{"compound": "ordered Cd0.8Zn0.2Se0.8S0.2", "space_group": "P1, No. 1", "method": "HSE", "density [g/cm³]": 5.310, "mean distance to the nearest neighbour [Å]": 2.516, "lattice constant a [Å]": 6.004, "lattice constant b [Å]": 7.328, "lattice constant c [Å]": 7.351, "mean distance from S to its 4 nearest neighbours [Å]": 2.513}
{"compound": "ordered AlP0.5Sb0.5(11-20) surface", "space_group": "R3m, No. 160", "system": "8.2 Å thin film", "method": "r2SCAN+D3(BJ)-ATM+SOC", "electron affinity [eV]": 4.2}
{"compound": "TiNbW2N4", "space_group": "Amm2, No. 38", "system": "neutral tungsten vacancy (site 1 of 2), periodic cell with 24 atoms", "method": "WC", "density of states within about 0.4 eV of the Fermi level [states/eV per atom]": 0.257}
{"compound": "ordered InGaSe2.5Te0.5", "space_group": "Cm, No. 8", "system": "nanosheet, 1-layer", "method": "PBEsol+D3", "remark": "doubtful", "electron affinity [eV]": 5.0}
{"compound": "americium(III) oxychloride", "space_group": "P4/nmm, No. 129", "method": "PBEsol+SOC", "largest spin moment on one atom [μB]": 5.627, "largest orbital moment on one atom, in size [μB]": 1.742}
{"compound": "antiperovskite MgCo3C", "method": "r²SCAN", "density of states within about 0.4 eV of the Fermi level [states/eV per atom]": 0.682, "spin polarisation near the Fermi level [%]": -5.84, "largest spin moment on one atom [μB]": 0.871}
{"compound": "PtPd8As2", "space_group": "P-1, No. 2", "system": "neutral arsenic vacancy, 33-site supercell, all Δμ = 0 relative to the elemental phases", "method": "r²SCAN", "formation energy [eV]": 2.0}
{"compound": "SrAlGaS4", "space_group": "I222, No. 23", "method": "HSE12", "volume [Å³ per atom]": 24}
{"compound": "MgZr3N", "space_group": "Pmmm, No. 47", "system": "neutral oxygen at an interstitial site, periodic cell with 30 atoms", "method": "r2SCAN+D3(BJ)-ATM", "density of states within about 0.4 eV of the Fermi level [states/eV per atom]": 0.566}
{"compound": "TaRhGe(0 1 0) surface", "space_group": "Pnma, No. 62", "system": "3.8 Å thin film", "method": "WC", "density of states within about 0.2 eV of the Fermi level [states/eV per atom]": 0.875}
{"compound": "InGaAl2B2Sb6", "space_group": "C2", "method": "PET-OMAD-S (machine-learned potential)", "bulk modulus [GPa]": 60}
{"compound": "CrGeO4", "space_group": "I41md", "system": "neutral O vacancy (next to 2 Cr and 1 Ge), 36-atom cell", "method": "HSE", "density of states within about 0.4 eV of the Fermi level [states/eV per atom]": 0.036, "spin polarisation near the Fermi level [%]": 100, "net spin moment of the cell [μB]": 14, "largest spin moment on one atom [μB]": 2.357}